Computed values

crystal & space group & system & method & remark & net magnetic moment μ [Bohr magnetons per atom] \\
\hline
Rh4Co & C2/m & - & EV93 & - & 0.5 \\
NiAgCu4 & P-3m1 & (11-20) surface plane, 7.8 Å slab & r²SCAN & - & 0.1 \\
CoNi2Zn & R-3m & (11-20) surface plane, 3.8 Å slab & r²SCAN & - & 0.8 \\
Ti3Co4Zn & C2/m & - & r²SCAN & - & 0.3 \\
CoPt & P-3m1 & (10-10) surface plane, 6.9 Å slab & PBEsol & doubtful: the cells may differ in a second way, such as a distortion that only some of them made, so their differences needn't come from the stated change & 1.1 \\
RhCo2 & P4/nmm & (100) surface, 5.2 Å film & r²SCAN & - & 1.6 \\
BaRuPtO6 & P312 & (11-20) surface plane, 7.9 Å slab & PBEsol & - & 0.2 \\
Ni3Co4Ru & P4/mmm & - & LDA & - & 0.8 \\